zinc blende ZnS with Mg on 33.3% of the cation sites, stress-free, one quasi-random Zn32Mg16S48 cell | r2SCAN (remark: not checked against measurements) | energy relative to the wurtzite phase 0.8 meV per formula unit